Simulation summary

At the ωB97M-V//ωB97X-D3(BJ) level, gaseous GaMe(iBu) (name: isobutyl(methyl)gallium) shows a Ga 4p character of the added electron's orbital in the geometry-optimised anion of 36 %, a Ga 4s character of the added electron's orbital in the geometry-optimised anion of 29 %, a C 2p character of the added electron's orbital in the geometry-optimised anion of 17 %, a H 1s character of the added electron's orbital in the geometry-optimised anion of 6 %, a C 2s character of the added electron's orbital in the geometry-optimised anion of 4 % and a fraction of the relaxed anion's excess-electron orbital outside the occupied free-atom shells of 7 %.